adsorbate-free Re(0001) surface, ordered monolayer of the carboxylic acid C19H38O2 (R-COOH → RCOO* + ½ H2, R = octadecyl), molecular coverage 4.36 nm⁻², 2 per periodic cell by optB88-vdW on rev-vdW-DF2 geometries (remark: this kind of calculation missed its lab check; such changes were mostly too negative; noisy by about 0.05 eV) => overlayer-induced change in work function ΔW -1.63 eV
near-interface V_Ga at Al2SiO5/GaN(0001), 4.1 Å into the GaN from interface 2 (N-face (000-1) GaN against Al2SiO5), site bonded to 4 N by HSE (remark: one site in one model; the defect moves or rebonds away from this site; not converged with the cell's size; this method missed its lab check; includes rebonding) => position of the vertical +3 → +2 level above the top of the valence band of GaN 2.36 eV, lattice relaxation energy following the vertical +3 → +2 transition 1.32 eV, position of the vertical +2 → +3 level above the top of the valence band of GaN 0.03 eV, lattice relaxation energy following the vertical +2 → +3 transition 1.01 eV, mass-weighted atomic displacement on charge capture or emission, ΔQ (+3/+2) 6.3 amu^½ Å
elemental silicon, substitutional tin impurity neighboring a substitutional selenium impurity, charge +1, spin 1/2, about C3v symmetry, nucleus: Se with 3 Si at 2.51 Å and 1 Sn at 2.71 Å, part of the defect, 2.51 Å from the atom with the most spin by DD-PBE0 on HSE06 geometries (remark: probably depends on the cell's size) => site spin magnetisation (Voronoi-cell integration) 0.034 electrons
amorphous oxide of In and Ga in the atomic ratio 2:1, Ga atom (bonded to 6 O; 3.56 Å from the defect) at an O vacancy holding one H (charge -1; as H on metal; the missing O was bonded to 2 In and 2 Ga; nearest metals In at 1.6 Å, In at 2.0 Å, Ga at 2.2 Å, Ga at 3.0 Å and Ga at 3.3 Å) by HSE06 on r2SCAN geometries (remark: such values missed their lab check; a learned potential made the glass; it may ionize in a larger cell; metals trap two of the electrons, and in HSE06 such forms are almost never as stable as charge +1; includes a lasting rearrangement of the glass) => NQCC C_Q for Ga-71 24.4 MHz
polar orthorhombic (Pca21) HfO2 with Gd on 12.5% of the cation sites and compensating vacancies on 3.12% of the O sites, (001) film at -2% biaxial strain, one quasi-random Hf28Gd4O62 cell, uniform polarization reversal through the tetragonal structure by r²SCAN (remark: not checked against measurements) => polarization switching barrier 50.0 meV per formula unit, E_reversed − E_initial (dopants fixed in place) 44.0 meV per formula unit, P_sp (half the switching charge along c) 40.3 μC cm⁻²
interstitial C near the nitrided SiO2/4H-SiC(11-20) interface, 0.9 Å into 4H-SiC from interface 2, bonded to 1 C + 2 Si at charge +2 and to 4 Si at charge -2 by TASK (remark: one site in one model; the defect moves or rebonds away from this site; the same calculation in HSE06 missed its lab check) => +1/0 CTL referenced to the 4H-SiC VBM 0.90 eV
the reaction SiH2I2* → SiH2I* + I* on Ni/Si-terminated NiSi(111) precovered with 7.8 Ni per nm², 1.16 nm² cell by RPBE//rev-vdW-DF2 (remark: not checked against measurements; the surface itself rearranges; an adsorbate has partly split; an adsorbed state may be short-lived; it may split as it lands; a bond is so stretched that an adsorbate may be little more than its pieces) => ΔE_r (each adsorbed species calculated separately) -0.43 eV
Pd at the coincidence interface of Cu(111) with Ti(0001), one solute atom per 0.66 nm², matched at 4:3 surface cells, rotated by 30°, Ti strained by -0.6% and -0.6% by r²SCAN (remark: this method missed its lab check; an idealized interface, with no sites tried inside the Ti; the conductor would break within itself first) => effect of solute on work of separation, per solute atom, Rice-Wang (positive = cohesion-enhancing, negative = embrittling), Cu-side fracture surface carrying the solute 0.19 eV, Δ(2γ_int), solute on the Cu fracture surface 0.05 J m⁻²
aqueous acid attack by H3O⁺ on cluster-modeled InN (In(OH)2(H2O)-NH2) with hydrolytic In-N bond rupture, 3 more waters included explicitly, 1 mol dm⁻³ etchant, proceeds by hydrolysis by PBE0-D3(BJ)/SMD//B3LYP-D4 (remark: this method missed its lab check; includes the metal's uptake of water; the metal may hold too few waters) => Gibbs energy change ΔG for forming the prereaction complex from the separated reactants at 25 °C -39.7 kJ/mol
cubic dysprosium sesquioxide, silicon interstitial defect, optimal growth conditions for doping, Si at 0 eV on a chemical-potential scale where the pure element is 0 by r2SCAN with HSE06 band edges (remark: a lower state may be missing; the guest's 4f shell is frozen; not checked against measurements) => defect formation energy of the +1 charge state for E_F at the valence band edge 0.47 eV
α-cristobalite SiO2(101) with a single-silanol surface concentration of 4.9 × 10¹⁴ cm⁻², reaction O-Si(NCO)3* + H2O → O-Si(NCO)2(OH)* + HNCO (co-reactant's ligand exchange; following O-H* + Si(NCO)4 → O-Si(NCO)3* + HNCO; the grafted Si is bonded to one O of the surface), in-plane supercell area of 1.63 nm² by r2SCAN+rVV10 (remark: charges from the smooth valence density) => net Bader charge of the reacting Si at the TS 3.22 e, net Bader charge of the reacting N at the TS -1.63 e
dissociation of adsorbed CO into adsorbed C and O atoms on Mo(321) with 9.0 preadsorbed CO per nm², in-plane cell area 1.11 nm² by rev-vdW-DF2 (remark: this method missed its lab check on clean surfaces' barriers; the layer has a lower arrangement that the search missed; the surface itself rearranges; counts from the reactant's rearranged layer; the search may have missed a lower arrangement of the layer; any barrier to entering the layer is left out; no saddle was found on the path) => highest energy on the proposed pathway, relative to the vapour-phase reactant -1.27 eV
orthorhombic disilicon dinitride oxide (Cmc2_1, #36), boron incorporated on the silicon sublattice, M_tot = 1 μ_B at q = 0, M_tot = 0 μ_B at q = -1 by HSE => mass-weighted structural difference ΔQ = (Σ m_i ΔR_i²)^½ between charge states 0 and -1 1.12 amu^½ Å, maximum displacement of any atom between the q = 0 and q = -1 geometries 0.10 angstrom
C (Fd-3m), Re on C's site, charge +1, 2 unpaired electrons, no free-carrier scattering by r2SCAN + T-matrix and Boltzmann transport (remark: this method missed its lab check on dopants that give free carriers; leaves out scattering by the defect's spin or reorientation) => κ_L at 300 K with 1 × 10¹⁷ defects/cm³ 2310 W/m·K, κ_ph (T = 300 K, n_def = 1 × 10¹⁸ cm⁻³) 2140 W/m·K, lattice thermal conductivity κ_l (300 K, 1e19 defects/cm³) 1370 W/m·K, κ_ph (T = 300 K, N_def = 1 × 10²⁰ cm⁻³) 399 W/m·K
GaN(10-10) slab, initially bare, with F surface coverage of 8.1 atoms per square nanometre, reaction HF(g) → F(surface) + 1/2 H2(g), surface area of 0.99 nm² per cell by r2SCAN+rVV10 (remark: not checked against measurements; a rebuilt layer, which a real surface needn't reach) => mean ΔE_rxn from zero up to this coverage -0.77 eV
reaction CoCp2(g) + 10 H2O2(g) → Co(s) + 10 CO2(g) + 15 H2(g) by ωB97M(2) with measured sublimation enthalpies (remark: the same calculation in ωB97M-V missed its lab check) => enthalpy change of the reaction at 298 K -28.77 eV